Computed values

An O atom (bonded to 3 In; 2.43 Å from the defect) at an O vacancy (charge +2; the missing O was bonded to 4 In; nearest metals In at 2.6 Å, In at 2.7 Å, In at 2.7 Å, In at 2.8 Å and Zn at 3.4 Å) in amorphous In-Zn mixed oxide with a molar In-to-Zn ratio of 1:1 was studied in HSE06 on r2SCAN geometries (remark: such values missed their lab check; a learned potential made the glass; includes a lasting rearrangement of the glass; the sign means little, as η is near 1), where its quadrupole coupling C_Q of ¹⁷O equals 5.75 MHz. Within HSE06 on r2SCAN geometries, an O atom (bonded to 2 Ga and 1 Zn; 3.38 Å from the defect) at an O vacancy with one H 3.7 Å away (charge -1; as H on metal; the missing O was bonded to 1 Ga and 3 Zn; the metals nearest to the vacant site are Ga at 1.3 Å, Ga at 1.7 Å, Zn at 2.3 Å, Zn at 3.3 Å and Zn at 3.4 Å) in amorphous 1:3:6 indium-gallium-zinc oxide (remark: such values missed their lab check; a learned potential made the glass; metals trap two of the electrons, and in HSE06 such forms are almost never as stable as charge +1) is found to have a quadrupole coupling C_Q of ¹⁷O of 5.04 MHz. An O atom (bonded to 4 Zn; 2.74 Å from the defect) at interstitial H (charge -1; as H on metal; nearest metals Zn at 1.6 Å, Zn at 1.9 Å, Zn at 2.1 Å, Zn at 3.0 Å and Zn at 3.1 Å) in amorphous In-Zn mixed oxide with a molar In-to-Zn ratio of 1:5 was studied in LAK on r2SCAN geometries (remark: such values missed their lab check; a learned potential made the glass; usually not the lowest form at this charge; the sign means little, as η is near 1), where its quadrupole coupling C_Q of ¹⁷O equals 1.15 MHz. Within LAK on r2SCAN geometries, an O atom (bonded to 2 In and 2 Ga; 2.45 Å from the defect) at an O vacancy holding two H (charge +2; as one H on metal and a hydroxyl; the missing O was bonded to 2 In and 2 Ga; nearest metals Ga at 1.9 Å, Ga at 2.4 Å, In at 2.5 Å, In at 3.0 Å and In at 3.4 Å) in amorphous 2:3:1 indium-gallium-zinc oxide (remark: such values missed their lab check; a learned potential made the glass) is found to have a quadrupole coupling C_Q of ¹⁷O of 3.37 MHz. Within HSE06 on r2SCAN geometries, an O atom (bonded to 2 In and 2 Ga; 2.55 Å from the defect) at an O vacancy holding one H (charge -1; as H on metal; the missing O was bonded to 2 In and 1 Ga; nearest metals Ga at 1.9 Å, In at 2.1 Å, In at 2.3 Å, In at 3.2 Å and Ga at 3.3 Å) in amorphous In-Ga mixed oxide with a molar In-to-Ga ratio of 2:1 (remark: such values missed their lab check; a learned potential made the glass; metals trap two of the electrons, and in HSE06 such forms are almost never as stable as charge +1) is found to have a quadrupole coupling C_Q of ¹⁷O of -3.32 MHz. Within LAK on r2SCAN geometries, an O atom (bonded to 3 In at 2.03 to 2.13 Å) in amorphous In-Ga-Zn oxide (In:Ga:Zn = 3:1:1) (defect-free, quenched sample 8) (remark: such values missed their lab check; a learned potential made the glass) is found to have a quadrupole coupling C_Q of ¹⁷O of 5.41 MHz. Within LAK on r2SCAN geometries, an O atom (bonded to 2 In and 1 Ga at 1.86 to 2.22 Å) in amorphous 2:1:3 indium-gallium-zinc oxide (defect-free, melt-quenched sample 4) (remark: such values missed their lab check; a learned potential made the glass) is found to have a quadrupole coupling C_Q of ¹⁷O of 3.59 MHz. An O atom (bonded to 2 In, 1 Ga and 1 Zn; 3.35 Å from the defect) at interstitial H (charge +1; as a hydroxyl; nearest metals In at 2.4 Å, In at 2.6 Å, Ga at 3.0 Å, In at 3.1 Å and In at 3.3 Å) in amorphous 3:2:1 indium-gallium-zinc oxide was studied in HSE06 on r2SCAN geometries (remark: such values missed their lab check; a learned potential made the glass), where its quadrupole coupling C_Q of ¹⁷O equals -3.04 MHz. Within LAK on r2SCAN geometries, an O atom (bonded to 2 Ga and 1 Zn; 3.00 Å from the defect) at an O vacancy (charge 0; the missing O was bonded to 2 Ga and 1 Zn; nearest metals Ga at 1.5 Å, Ga at 1.5 Å, Zn at 2.3 Å, Ga at 2.9 Å and Ga at 3.3 Å) in amorphous Ga-Zn mixed oxide with a molar Ga-to-Zn ratio of 2:1 (remark: such values missed their lab check; a learned potential made the glass) is found to have a quadrupole coupling C_Q of ¹⁷O of 4.70 MHz. An O atom (bonded to 3 Ga; 2.05 Å from the defect) at an O vacancy holding two H (charge 0; as two H on metals; the missing O was bonded to 3 Ga; nearest metals Ga at 1.7 Å, Ga at 1.9 Å, Ga at 2.1 Å, Zn at 2.9 Å and Ga at 3.0 Å) in amorphous Ga-Zn mixed oxide with a molar Ga-to-Zn ratio of 5:1 was studied in LAK on r2SCAN geometries (remark: such values missed their lab check; a learned potential made the glass), where its quadrupole coupling C_Q of ¹⁷O equals 5.26 MHz. Within r2SCAN, an O atom (bonded to 1 In and 2 Ga; 2.78 Å from the defect) at an O vacancy (charge 0; the missing O was bonded to 3 Ga; nearest metals Ga at 1.9 Å, Ga at 2.2 Å, Ga at 2.4 Å, Ga at 2.6 Å and Ga at 3.9 Å) in amorphous In-Ga oxide (In:Ga = 1:5) (remark: such values missed their lab check; a learned potential made the glass) is found to have a quadrupole coupling C_Q of ¹⁷O of 4.67 MHz and a field-gradient asymmetry η of 0.44. An O atom (bonded to 2 In and 1 Ga; 3.52 Å from the defect) at interstitial H (charge -1; as H on metal; nearest metals In at 1.8 Å, Zn at 2.0 Å, In at 2.6 Å, Ga at 3.0 Å and Ga at 3.2 Å) in amorphous 4:1:1 indium-gallium-zinc oxide was studied in LAK on r2SCAN geometries (remark: such values missed their lab check; a learned potential made the glass; usually not the lowest form at this charge), where its quadrupole coupling C_Q of ¹⁷O equals 5.10 MHz. An O atom (bonded to 4 In; 3.54 Å from the defect) at interstitial H (charge +1; as a hydroxyl; nearest metals In at 2.5 Å, In at 2.6 Å, In at 2.7 Å, In at 2.8 Å and In at 3.0 Å) in amorphous In2O3 (a-In2O3) was studied in r2SCAN (remark: such values missed their lab check; a learned potential made the glass), where its quadrupole coupling C_Q of ¹⁷O equals -1.78 MHz and its field-gradient asymmetry η equals 0.86. An O atom (bonded to 3 In at 2.06 to 2.09 Å) (the lower in coupling of 2 such) in amorphous In-Ga oxide (In:Ga = 3:1) (defect-free, quenched sample 7) was studied in r2SCAN with semicore states (remark: such values missed their lab check; a learned potential made the glass), where its quadrupole coupling C_Q of ¹⁷O equals 3.63 MHz. Within LAK on r2SCAN geometries, an O atom (bonded to 2 Ga and 2 Zn; 3.13 Å from the defect) at an O vacancy holding two H (charge +2; as one H on metal and a hydroxyl; the missing O was bonded to 1 Ga and 3 Zn; nearest metals Zn at 1.8 Å, Zn at 1.9 Å, Ga at 2.2 Å, Zn at 2.9 Å and Ga at 3.3 Å) in amorphous 1:3:2 indium-gallium-zinc oxide (remark: such values missed their lab check; a learned potential made the glass) is found to have a quadrupole coupling C_Q of ¹⁷O of 3.18 MHz. An O atom (bonded to 2 In, 1 Ga and 1 Zn; 3.20 Å from the defect) at an O vacancy holding two H (charge +2; as one H on metal and a hydroxyl; the missing O was bonded to 1 In, 1 Ga and 1 Zn; nearest metals Zn at 1.9 Å, Ga at 2.1 Å, In at 2.9 Å, Ga at 3.3 Å and Ga at 3.3 Å) in amorphous In-Ga-Zn oxide (In:Ga:Zn = 1:2:1) was studied in HSE06 on r2SCAN geometries (remark: such values missed their lab check; a learned potential made the glass), where its quadrupole coupling C_Q of ¹⁷O equals -3.63 MHz.